DFT results

formula	space group	case	functional	remark	result
orthorhombic (Pca2_1) Hf₀.₅Zr₀.₅O₂(001) ferroelectric capacitor with Mo(110) electrodes at zero bias	-	single-domain ordered alloy film of 8 cation planes at a biaxial strain of +2%, atomically sharp contacts to bcc molybdenum strained to match it, polarization with respect to the cubic fluorite phase	TASK on r²SCAN+rVV10 geometries	the same calculation in r2SCAN+rVV10 missed its lab check; includes any change in the interface's bonding	electron barrier change ΔΦn upon polarization switching (away from the electrode minus toward it) -0.13 eV
vacuum-separated HfO₂ (101) slab containing 8 cation planes and constructed from the non-centrosymmetric orthorhombic structure (space group Pca2_1)	-	polar c axis, F⁻ adsorption on the positive face and F-for-O substitution on the negative face, 2 of each per 36 Å² surface cell	one-shot HSE06 on r²SCAN+rVV10 orbitals and geometries	not checked against measurements; includes the effect of the field from its faces' net charge; the bare film is only metastable; it may have no barrier to the lower form; only metastable	ΔE per added surface charge pair vs. the bare slab (HF consumed, H₂O released, ΔE < 0 is favorable) -2.661 eV
bare Ir(100) following oxygen adsorption, 10.2 × 10¹⁴ cm⁻² O added	-	reaction 1/2 O2(g) → O(surface), 1.18 nm² surface cell	r²SCAN+rVV10	this method missed its lab check; a rebuilt layer, which a real surface needn't reach	integral reaction energy at this coverage, averaged from zero coverage -1.91 eV; incremental reaction energy, averaged from 6.8 per nm² up to this coverage -1.31 eV
dicobalt silicide	Pnma, #62	antisite mixing between the sublattices, S = 0.91, where S = 1 is full order and S = 0 a random alloy, magnetic moments started ferromagnetic	GGA-PBEsol	-	calculated density 7.83 g/cm3; ΔV/V0 vs. the defect-free crystal with equal site count (uncertainty ≥ 0.5 percentage points) 0.9 %
an O vacancy near the interface of amorphous SiO2 on β-Ga2O3(-201)	-	2.9 Å into the β-Ga2O3 from interface 1, total charge +2, reaction: H in the O vacancy + H on a nearby anion → the vacancy + H2	r2SCAN meta-GGA	one path at one site in one model; not checked against measurements	activation energy of the forward reaction 0.54 eV; reverse reaction barrier 0.34 eV; reaction energy 0.21 eV
aqueous-phase reaction Si(CH₂NH₂)(OH)₂-OSiH₃ + F⁻ breaking the Si-O bond (cluster model of a low-k film or silane monolayer)	-	3 additional explicit water molecules, 1 M etchant, associative mechanism	ωB97M-V/SMD//B3LYP-D4	this method missed its lab check	Gibbs free energy of the reactant complex relative to the separated reactants at 25 °C 15.2 kJ mol⁻¹; first transition-state free energy referenced to the reactants at infinite separation (silicon–fluorine bond formation, 25 °C) 33.2 kJ mol⁻¹; ΔGIM relative to the sum of the isolated reactants (adduct intermediate, T = 25 °C) 28.0 kJ mol⁻¹; free energy of the second transition state (Si–O bond breaking) relative to the isolated reactants at 25 °C 57.9 kJ mol⁻¹; Gibbs free energy of the product complex relative to the separated reactants at 25 °C 30.0 kJ mol⁻¹
HBr-adsorbed a-InGaZnO₄ (7.7 HBr/nm², initially bare surface)	-	1.16 nm² surface cell	r²SCAN+rVV10	a rebuilt layer, which a real surface needn't reach; one patch of a glass that a learned potential made	mean net Bader charge before modification, lifted surface In atoms bonded to 2 added Br atoms 1.84 e; Bader charge after modification (mean), lifted surface In bonded to 2 added Br 1.75 e; average pre-modification In–O bond distance over the unbroken backbonds of lifted surface In coordinated to 2 added Br 2.001 Å; average length of the intact In–O back bonds after surface modification (lifted surface In bonded to 2 added Br) 2.206 Å
amorphous In-Ga-Zn oxide (In:Ga:Zn = 3:1:1)	-	In atom (bonded to 6 O; to 5 O without the defect; 3.71 Å from the defect) at an O vacancy holding one H (charge -1; as H on metal; the missing O was bonded to 2 In and 2 Zn; nearest metals Zn at 1.7 Å, In at 1.9 Å, Zn at 2.2 Å, In at 2.4 Å and Zn at 3.3 Å)	HSE06 on r²SCAN geometries	such values missed their lab check, which had only other elements; a learned potential made the glass; it may ionize in a larger cell; metals trap two of the electrons, and in HSE06 such forms are almost never as stable as charge +1	¹¹⁵In quadrupolar coupling constant C_Q 327 MHz
hydroxylated (101) face of α-cristobalite SiO₂ with 4.9 OH nm⁻² present as single silanols	-	band of the antisymmetric Hf-Cl stretch of Cl bonded to Hf (one mode per cell) at the reacting site after the step Mg-O-H* + HfCl4 → Mg-O-HfCl3* + HCl (earlier: MgCp2 binds at O-H and loses Cp as CpH, then H2O replaces the grafted group's Cp with OH, releasing CpH), cell area 1.6 nm²	GGA-PBEsol	the product may have lower forms	bond length averaged over the stretching bonds 2.326 Å
bond-breaking step (CH₃)₂NNH₂* → CH₃N(CH₂)NH₂* + hydrogen adatom on ruthenium (0001) with a preadsorbed NH density of 9.8 nm⁻²	-	surface cell area 1.02 nm²	RPBE//rev-vdW-DF2	the layer rearranges into a higher form than its reference, and a lower one may exist; it binds differently on the clean surface	ETS(covered) − ETS(clean), both relative to the gas phase 1.76 eV
vacancy-compensated Ba-doped Pca2₁ HfO₂, Ba on 6.25% of cation sites and vacancies on 3.12% of O sites	-	polar-phase (111) in-plane lattice, ε∥ = 0%, this phase in its lowest-energy epitaxial orientation, single quasirandom Hf₃₀Ba₂O₆₂ supercell	HSE06 on r²SCAN+rVV10 geometries	not checked against measurements	theoretical energy gap (counting any defect levels) 5.44 eV
wurtzite-type GaN with zinc substituted on 16.7% and hafnium on 16.7% of the cation sites	-	uniform switching path through layered-hexagonal, (0001) film, ε_biax = +2%, one quasirandom Ga₃₂Zn₈Hf₈N₄₈ cell	r²SCAN+rVV10	this method missed its lab check; real films switch at far lower fields	homogeneous-switching coercive field from the path's steepest slope, forward 24.4 MV/cm; intrinsic coercive field from max. dE/dP along the path, backward switching 24.4 MV/cm
zinc-blende ZnSe	F-43m	vacancy of Se, charge 0, atom: Zn with 3 Se at 2.52 to 2.60 Å and 2 Zn at 2.92 to 2.93 Å, 1.9 Å from the defect	HSE06 ΔSCF on r²SCAN geometries	such values missed their lab check, which had only other elements	change in zinc 2p binding energy from its perfect-crystal value 0.05 eV
the gas-phase protolysis Hf(OH)I3 + H2O → Hf(OH)2I2 + HI	-	-	ωB97X-D3(BJ)	-	Hf–O internuclear separation for the new bond in the first-listed product 1.89 Å; first-product Mayer bond order for the newly created Hf–O bond 1.12; Hirshfeld partial charge on the Hf atom of the first product 0.66 e; length of the newly formed H–I bond in the second product 1.61 Å; Mayer bond order (MBO) of the newly formed H–I bond in the second product 0.99
rutile GeO2	P42/mnm	N on O's site, net spin 1 μB at charge +4 and 0 μB at charge +3, in a metastable form at charge +3	r2SCAN meta-GGA	it has rearranged away from the named sites; the same atoms are lower as another defect; one charge is never the lowest (negative U); one charge would lose its carrier to a band; from an extrapolated curve; such values missed their lab check	Franck–Condon relaxation energy in charge state +4 after a vertical transition from charge state +3 1.42 eV; Huang–Rhys factor in charge state +4, starting from the geometry of charge state +3 32
amorphous Si2N2O with 1.7 NH2, 3.4 OH and 3.4 NH per nm²	-	etch step (*NH)2(*O)Si(OH) + HF(g) + H2O(g) → (*NH)2SiF(OH) + *OH + H2O(g) (HF breaking the Si-O back bond, with H2O as the proton's relay), at the Si that starts bonded to O at 1.62, O at 1.66, N at 1.70 and N at 1.73 Å, whose 1.66 Å bond breaks, 1.18 nm² cell	r²SCAN+rVV10	one patch of a glass that a learned potential made; one site of one small amorphous model; the surface is metastable, as it has a lower form	pre-reaction highest occupied energy level of the slab with respect to vacuum -5.58 eV; vacuum-aligned LUMO level of the starting slab -1.15 eV; change in the slab's outward dipole per simulation cell on going from the unreacted surface to the saddle point 0.09 e Å; Hirshfeld partial charge on the reacting silicon in the transition state 0.51 e
tetragonal (P42/nmc) HfO2 with La on 12.5% of the cation sites, Si on 6.25% of the cation sites and compensating vacancies on 3.12% of the O sites	-	stress-free, one quasi-random Hf26La4Si2O62 cell	r²SCAN+rVV10	the tetragonal cell is distorted, and is tetragonal only on average	effective CN of O 3.1; mean bond length of oxygen atoms 2.094 Å
indium aluminum arsenide In₃AlAs₄	P4̄3m, #215	substitutional Cd impurity at the In site, ordered compound, μi set to the pure elements	rev-vdW-DF2 with HSE06 band edges	not checked against measurements	energy of defect formation with the Fermi level at the gap centre 0.67 eV; most stable charge state with the Fermi level at midgap -1 e
bond-breaking step MoCl₅* → MoCl₄* + chlorine adatom on molybdenum (321) with a preadsorbed CO density of 7.2 nm⁻²	-	surface cell area 1.11 nm²	rev-vdW-DF2	the layer rearranges into a higher form than its reference, and a lower one may exist	molybdenum-chlorine distance in the activated complex (bond being broken) 3.15 Å; magnitude of the imaginary vibrational wavenumber at the saddle point, slab kept rigid 69 cm⁻¹; q_Bader(ads) at the TS -1.56 e; ZPVE correction to the forward barrier height -0.02 eV
exit-channel complex of the gas-phase MoO₂Cl₂ + In(CH₃)₃ → MoO₂(CH₃)Cl + In(CH₃)₂Cl ligand exchange	-	singlet spin state	PW6B95-D3(BJ)//ωB97X-D3(BJ)	not checked against measurements	enthalpy relative to the separated reactants at 298 K -113.9 kJ mol⁻¹
OSG (SiCOH) with one methyl group per Si atom (modeled as Si₂₂C₂₂O₃₃H₆₆)	-	reaction Si-CH3 + CH3OH → Si-OCH3 + CH4 of one molecule with one Si-CH3 bond, at a typical Si–C linkage of 1.84 Å, target Si bonded to 3 O and 1 C, leaving C to 3 H and 1 Si, with Si–C–X angles of 110°, 111° and 113°	transition-state theory on r²SCAN+rVV10	not checked against measurements; the glass is a bond-switching model; may be several orders of magnitude too high; no tunnelling or back reaction	log₁₀ of the elementary-step rate constant in s⁻¹ once the molecule has reached the bond, at 25 °C -22.4; common logarithm of the rate per bond in s⁻¹ at sorption equilibrium with 1 bar of gas at 25 °C -27.5
solution-phase process Si(OH)₃(OBF(OH)) + H₂O₂ → BF(OH)(OOH) + Si(OH)₄ (solvent: water)	-	1 molar in pure water, molecules treated as undissociated, explicit solvent omitted	LC-ωPBE-D3(BJ)/SMD//B3LYP-D4	checked against only a few measurements	ΔG of reaction (25 °C) 11.5 kJ mol⁻¹
one Co adatom at the A step of Mg(0001), the step with a square microfacet	-	-	RPBE	the same calculation in r2SCAN+rVV10 missed its lab check on barriers; the adatom is metastable, as it's lower once it enters or rearranges the surface	upper-terrace diffusion barrier (hopping) 0.072 eV; edge-diffusion activation barrier at the lower step edge (hop mechanism) 0.544 eV; interlayer hopping barrier Ea, upper step edge → lower terrace 0.417 eV; ΔEES for the hopping mechanism, ETS(descent) − ETS(terrace) 0.236 eV; descent saddle-point energy for the exchange mechanism, relative to the upper-edge adsorption site 0.016 eV; Ehrlich–Schwoebel barrier for exchange (step-descent saddle energy minus terrace saddle energy) -0.165 eV
H(ads) on TaSi₂(101̄2) (Si termination, CH₃ precoverage 7.9 nm⁻²)	-	surface cell area 1.53 nm²	optB88-vdW//rev-vdW-DF2	the same calculation in rev-vdW-DF2 missed its lab check on clean surfaces; the surface itself rearranges; the layer has a lower arrangement that the search missed	formation energy referenced to gas-phase H₂ -0.68 eV; ΔE_ads relative to the clean surface (positive = weaker adsorption) -0.36 eV
H-ended Ge(111), one H bonded to each top-layer Ge atom	-	reaction Ge-H* + TiCl4 → Ge-TiCl3* + HCl (ligand exchange on a hydrogen-ended surface), 1.25 nm² surface cell	transition-state theory on HSE06-D3(BJ)//r²SCAN+rVV10	not checked against measurements	lg(r/s⁻¹) per free surface site, gas → TS, 1 Torr, 100 °C -13.0; lg(r/s⁻¹) per free surface site, gas → TS, 1 Torr, 200 °C -9.9; lg(r/s⁻¹) per free surface site, gas → TS, 1 Torr, 300 °C -7.8; lg(r/s⁻¹) per free surface site, gas → TS, 1 Torr, 400 °C -6.3; log10 of the rate constant in s⁻¹ from the adsorbed state at 100 °C -8.0; log10 of the rate constant in s⁻¹ from the adsorbed state at 200 °C -3.6
pristine W(110)	-	W atom (in F4W; bonded to 4 F, and to W of the surface) of the adsorbed product of the step WF5* → WF4* + F* (earlier: WF6 dissociates at its bond to F), 0.88 nm⁻² coverage	r²SCAN on r²SCAN+rVV10 geometries	the product may have lower forms	Bader atomic charge q(W) in the electronic ground state 1.64 e; final-state partial charge on W from Bader analysis, including the charge of the core hole 1.27 e; number of electrons gained by the adsorbate on core-hole formation from Bader analysis, which overestimates the charge transfer 1.27
CoAl	Pm-3m	under a constant hydrostatic pressure of 8 GPa, in tension along [111], other stresses relaxed, stress and strain counted from the hydrostatic state	r2SCAN meta-GGA	run without spin, though a magnetic state lies lower at the highest stress	relative change in volume ΔV/V0 under 15% tensile strain 8.6 %; relative change in volume ΔV/V0 under 17.5% tensile strain 9.9 %; relative change in volume ΔV/V0 under 20% tensile strain 11.1 %; relative change in volume ΔV/V0 under 22.5% tensile strain 12.3 %; relative change in volume ΔV/V0 under 25% tensile strain 13.4 %; relative change in volume ΔV/V0 under 27.5% tensile strain 14.6 %
an O vacancy with added H near the interface of Al-doped HfO2/SiO2 on Si(001)	-	0.5 Å into the amorphous SiO2 from interface 2, the first interface of SiO2 with HfO2	r2SCAN meta-GGA	one site in one model; the passivant doesn't stay bonded at the defect; not checked against measurements	H detachment energy to a free atom (electron chemical potential at the Si conduction band bottom, positive if bound) 2.45 eV
the reaction SiH4* → SiH3* + H* on Si-terminated tetragonal MoSi2(112) precovered with 6.5 Br per nm²	-	1.24 nm² cell	harmonic transition-state theory on r²SCAN+rVV10//rev-vdW-DF2	the same calculation in rev-vdW-DF2 missed its lab check on clean surfaces' barriers; the surface itself rearranges; the layer rearranges into a higher form than its reference, and a lower one may exist; the layer has a lower arrangement that the search missed	log10 of the site-normalized backward rate constant in s⁻¹ at unit coverages, 300 °C 6.9
amorphous InZnO_x (In/Zn = 1/2)	-	In atom (bonded to 6 O; 2.83 Å from the defect) at interstitial H (charge -1; as a hydroxyl; nearest metals Zn at 2.3 Å, Zn at 2.5 Å, In at 2.6 Å, In at 2.6 Å and In at 2.8 Å)	HSE06 on r²SCAN geometries	such values missed their lab check, which had only other elements; a learned potential made the glass; it may ionize in a larger cell; metals trap two of the electrons, and in HSE06 such forms are almost never as stable as charge +1; includes a lasting rearrangement of the glass	¹¹⁵In quadrupolar coupling constant C_Q -200 MHz
Al3Ti	I4/mmm	free-standing 1.29 nm diameter [100] nanowire, D022 structure, 32 atoms per repeat, as Al24Ti8	RPBE on rescaled r²SCAN geometries	-	largest local magnetic moment on any atom 1.27 μ_B; minimum local magnetic moment (negative if antiparallel to the largest) -0.11 μ_B; Σμ_i over all atoms in the 32-atom cell 2.80 μ_B
GaN (0001) face bearing NH₃ on one in four first-layer Ga atoms and NH₂ on all the others, once it has adsorbed 1.0 HF/nm²	-	1.05 nm² surface cell	r²SCAN+rVV10	the polar slab has an unscreened field	avg. Bader partial charge, added H on 1 N 0.36 e; average H-N distance for added H with 1 bonded N neighbors 1.013 Å